DFT results

[HSE06] monoclinic HfO2 (P21/c), Sc on Hf's site next to interstitial Cu, net spin 1 μB at charge -1 and 0 μB at charge -2 (remark: one charge is never the lowest (negative U); such values missed their lab check): E_rel (q = -1, from the q = -2 geometry) = 0.99 eV, mean number of phonons emitted (Huang–Rhys factor) on relaxing in charge state -1 from the charge -2 geometry = 27, effective phonon frequency ħΩ for charge state -1 in the -1/-2 configuration coordinate diagram = 30 meV, E_rel (q = -2, from the q = -1 geometry) = 0.93 eV, mean number of phonons emitted (Huang–Rhys factor) on relaxing in charge state -2 from the charge -1 geometry = 24, effective phonon frequency ħΩ for charge state -2 in the -1/-2 configuration coordinate diagram = 31 meV
[transition-state theory on ωB97M-V//r²SCAN+rVV10] α-cristobalite SiO2(101) with 4.9 single silanols per nm², reaction O-Cr(C5H5)* + H2O → O-Cr(OH)* + CpH (co-reactant's ligand exchange; following O-H* + CrCp2 → O-Cr(C5H5)* + CpH; the grafted Cr is bonded to one O and one OH of the surface), 1.63 nm² cell (remark: r2SCAN+rVV10 missed its lab check on barriers; a lower path may exist; the products lie above the transition state): log10 of the rate constant in s⁻¹ from the adsorbed state at 300 °C = 2.1, log10 of the rate constant in s⁻¹ from the adsorbed state at 400 °C = 3.6